We ran r²SCAN on OsBe$_3$B$_2$ in No. 160 and found that its E$_f$ is 0.1 eV/atom.
When NiRh$_2$Se$_4$ in No. 12 is calculated with r²SCAN, the E$_f$ is -0.4 eV/atom.
We ran r²SCAN on Ti$_5$SiSb$_2$ in No. 140 and found that its E$_f$ is -0.7 eV/atom.
We ran r²SCAN+D3 on AsCl$_5$ in No. 160 and found that its E$_f$ is -0.6 eV/atom.
We ran r²SCAN+U on Ce$_2$Mo$_3$O$_{10}$ in No. 139 and found that its E$_f$ is -2.6 eV/atom.
We ran r²SCAN+U on VTcF$_7$ in No. 83 and found that its E$_f$ is -2.7 eV/atom.
We ran GGA-PBE on TiOsP in No. 46 and found that its E$_f$ is -0.8 eV/atom.
When MoPt5Si in P4/mmm is calculated with r²SCAN, the E$_f$ is -0.4 eV/atom.
We ran HSE on K$_2$TlLu$_3$O$_6$ in No. 12 and found that its E$_f$ is -2.7 eV/atom.
We ran r²SCAN on SmOsAl4Ge2 in R-3m and found that its E$_f$ is -0.5 eV/atom.
When NaNbSe$_2$ in No. 187 is calculated with r²SCAN, the E$_f$ is -1.2 eV/atom.
We ran r²SCAN+rVV10 on KPtTl$_2$ in No. 166 and found that its E$_f$ is -0.2 eV/atom.
When Hf$_3$Ga$_2$ in No. 65 is calculated with r²SCAN, the E$_f$ is -0.4 eV/atom.
When HfNb3O6 in R-3 (no spin) is calculated with GGA-PBE, the E$_f$ is -2.6 eV/atom.
When Ca2BN2(N3) in Pmmm is calculated with r²SCAN, the E$_f$ is -0.8 eV/atom.
We ran r²SCAN+D4 on As$_2$O$_3$ in No. 4 and found that its E$_f$ is -1.3 eV/atom. Experimentally, As2O3 (phase not stated) has a formation enthalpy of -157 kcal/mol (298 K).